Simulation summary

crystal & space group & case & theory & remark & substitution energy E_sub [eV] \\
\hline
VPd9Sn2 & No. 123 & substitutional silicon impurity at the tin site (Si_Sn), 1 in 4 & HSE06 hybrid DFT & doubtful & 0.79 \\
Ga5AlAs5Sb & No. 8 & substitutional phosphorus impurity at the antimony site (P_Sb), 1 in 4 & r2SCAN+SOC & doubtful: it includes the strain energy of another functional's geometry & -0.76 \\
Bi3InSe6 & Cm & Ti substituting for Bi (site 2 of 3), 1 in 9 & r2SCAN+D3(BJ) & - & -1.79 \\
Ni2SiO4 & Fd-3m & Te substituting for Ni, 1 in 8 & r2SCAN meta-GGA & - & 5.05 \\
Ta4W3 & No. 166 & substitutional scandium impurity at the tantalum site (Sc_Ta) (next to 5 Ta and 3 W), 1 in 16 & PET-OMat-S (machine-learned potential) & - & 1.04 \\
Y4Se3S & Pm-3m & La substituting for Y (next to 6 Se), 1 in 16 & r2SCAN meta-GGA & - & -0.24 \\
ordered ReS0.5Se1.5 & No. 2 & substitutional phosphorus impurity at the selenium site (P_Se) (site 2 of 3), 1 in 18 & r2SCAN+D3(BJ) & - & 1.19 \\
Sr2Au4AgZn3 & No. 21 & substitutional nickel impurity at the zinc site (Ni_Zn) (5-fold site), 1 in 9 & HSE06 hybrid DFT & - & 0.93 \\
Pd2InGa & P63/mmc & Cd substituting for In, 1 in 8 & SevenNet-l3i5 (machine-learned potential) & - & 0.34 \\
PdNiGe & No. 129 & substitutional molybdenum impurity at the nickel site (Mo_Ni), 1 in 8 & GGA-PBEsol & - & 2.37 \\
rock-salt TiN & Fm-3m & Ba substituting for Ti, 1 in 27 & HSE06 hybrid DFT & - & 9.13 \\
HfCuGaAl & Pmmm & In substituting for Ga, 1 in 8 & N12 & doubtful: it includes the strain energy of another functional's geometry & 0.96 \\
B2 PdCu & - & substitutional beryllium impurity at the copper site (Be_Cu), 1 in 16 & r2SCAN meta-GGA & - & -1.08 \\
HfZr2Se3Te3 & - & Br substituting for Te (site 3 of 3) in a sheet, 1 in 9 & r2SCAN+SOC & doubtful: it includes the strain energy of another functional's geometry & -0.89 \\
Sn2PtS6 & No. 12 & substitutional phosphorus impurity at the sulfur site (P_S) (next to 1 Pt and 2 Sn), 1 in 18 & r2SCAN+D3(BJ) & - & 2.05 \\
Ba2LaNbO6 & No. 12 & substitutional iridium impurity at the niobium site (Ir_Nb), 1 in 4 & r2SCAN meta-GGA & doubtful: two programs disagree under PBEsol & 7.66 \\
LuB2C & No. 55 & substitutional nitrogen impurity at the carbon site (N_C), 1 in 8 & r2SCAN meta-GGA & - & -0.55 \\
Ta2NbWS8 & No. 156 & substitutional vanadium impurity at the tantalum site (site 2 of 2), 1 in 6 & r2SCAN+rVV10 & doubtful: it includes the strain energy of another functional's geometry & 0.19 \\
YbPdTl & P31m & In substituting for Tl, 1 in 9 & HSE06 hybrid DFT & - & -0.36 \\
ScIrGa & No. 62 & substitutional germanium impurity at the gallium site (Ge_Ga), 1 in 8 & MACE-MPA-0 (machine-learned potential) & - & 0.02 \\
Ti5C3P2 & No. 166 & substitutional oxygen impurity at the carbon site (O_C) (site 1 of 2), 1 in 12 & r2SCAN meta-GGA & - & -3.49 \\
tetragonal diiron boride & - & substitutional gallium impurity at the iron site (Ga_Fe), 1 in 16 & MACE-MPA-0 (machine-learned potential) & - & 0.74 \\
Ca2YCu4Ge4 & C2/m & Hf substituting for Ca, 1 in 6 & HSE06 hybrid DFT & - & -0.65 \\
Sr3Mg2Cu2As4 & No. 164 & substitutional indium impurity at the magnesium site (In_Mg), 1 in 8 & HSE06 hybrid DFT & doubtful: it includes the strain energy of another functional's geometry & 1.93 \\